First-principles data

crystal & space group & case & method & volume [Å³ per atom] \\
\hline
Ni3Sn2Sb2 & C2/m & -0.5% uniaxial strain along [001] & PBE & 18.6 \\
ordered Sn$_{0.5}$Ge$_{0.5}$S$_{0.5}$Se$_{1.5}$ & P3m1, #156 & - & PBE+D3(BJ) & 23.2 \\
MgSc$_{2}$C$_{2}$ & P$\bar{6}$m2, #187 & biaxially strained by +1% in the (0001) plane & MACE-MPA-0 (machine-learned potential) & 15.3 \\
Co3PdSi4 & R3 & - & SevenNet-l3i5 (machine-learned potential) & 11.7 \\